First-principles data

Q: What does r²SCAN give for Sr2Pt4AgGe3 (P-4m2)?
A: The absorption of a small sphere in water (400 to 700 nm) is 24 μm²/μm³ and the absorption of a small sphere in water (700 to 1350 nm) is 6.9 μm²/μm³.